When a neutral Ga vacancy defect (site 5 of 6) in monoclinic Ga8N7P in Cm (32 atoms per supercell) is calculated with r²SCAN, the average outward displacement of the defect's nearest neighbors is 0.346 angstrom and the maximum host-atom displacement is 0.572 angstrom.
We ran LDA on hexagonal Nb3S4 in P6_3/m and found that its mean density of states in a window of roughly ±0.4 eV centred on EF is 0.450 states/eV per atom.
When the tetragonal NbV5W4(1 0 1) surface in P4/mmm (12.0 Å thick film) is calculated with GGA-PBEsol, the surface energy per unit area is 3.40 J/m².
We ran HSE on the tetragonal Ta2NbWC4(1 1 0) surface in P4mm (8.8 Å thick film) (remark: doubtful: it includes the strain energy of another functional's geometry) and found that its surface energy per unit area is 1.59 J/m².
When cubic RuPdGaAl in F-43m is calculated with HSE, the bulk modulus is 201 GPa.
When orthorhombic Ba5Sb4 in Cmce is calculated with GGA-PBEsol, the V/N is 39.5 Å³/atom.
When the monoclinic Mg3Ag2Ga9(0 1 0) surface in C2/m (9.6 Å thick film) is calculated with r²SCAN, the mean NN distance is 2.709 angstrom, the separation of the film's two opposite outermost atomic planes is 8.710 angstrom and the min. internuclear distance is 2.585 angstrom.
When monoclinic Rb6AlSb3 in P2_1/m is calculated with r²SCAN, the a-axis length is 10.71 angstrom, the cell length b is 6.268 angstrom and the c is 12.43 angstrom.
When a sheet of monoclinic NiS6F2 in C2/m (1L nanosheet) is calculated with LDA (remark: not the ground state), the IP is 5.60 eV.
When orthorhombic Fe3B4 in Immm is calculated with GGA-PBEsol (remark: without LO-TO splitting), the top zone-centre optical mode is 915 cm-1.
We ran GGA-PBEsol on a Se dopant on an As site (site 1 of 2) in monoclinic ordered AlAs0.4Sb0.6 in Cm (1 out of 6) and found that its calculated widest gap in the density of states around EF is 1.022 eV and its calculated HOMO-LUMO energy gap ΔEHL is 0.000 eV.
When hexagonal ordered Cs0.5Rb0.5MnBr3 in P-6m2 is calculated with r²SCAN+rVV10 (remark: not the ground state), the formation enthalpy is -1.79 eV/atom.
When hexagonal CaMg3 in P6_3/mmc is calculated with optB88-vdW, the mean density of states in a window of roughly ±0.4 eV centred on EF is 0.613 states/eV per atom.
We ran PET-OMat-S+D3(BJ) (machine-learned potential) on the (1 1 0) facet of orthorhombic cadmium telluride (CdTe) in Pbca (9.0 Å thick film) and found that its surface energy per unit area is 0.37 J/m².
We ran r²SCAN on Bi substituting for Si (site 2 of 2) in CaZrIr4Si4 in P4/mmm (1 in 16) and found that its a-axis length is 4.043 angstrom, its c is 10.05 angstrom, its ⟨dNN⟩ (dopant site, 5-fold coordination) is 2.659 angstrom and its volume change per atom is 2.444 %.
We ran GGA-PBEsol on P substituting for O (site 3 of 3) in WAlO4 in C2/m (1 in 24) and found that its substitutional energy is 8.74 eV.